| crystal | symmetry | theory | r2SCAN BTE coherent share of κ_lat at 300 K [%] | ratio of κ_L in the most conductive direction to that in the least conductive at 300 K (Boltzmann transport, r²SCAN) | lattice thermal conductivity along the least conductive direction at 300 K (dispersion-corrected r2SCAN) [W m⁻¹ K⁻¹] | mean relative phonon linewidth at 300 K (BTE, r2SCAN) [%] | orientation-averaged phonon thermal conductivity at 300 K from r²SCAN Boltzmann transport calculations [W m⁻¹ K⁻¹] |
|---|---|---|---|---|---|---|---|
| tetragonal ordered Mg0.2Cd0.8S | I-4, no. 82 | Boltzmann equation in r2SCAN+rVV10 | 1.43 | 1.26 | 5.80 | 1.20 | 6.81 |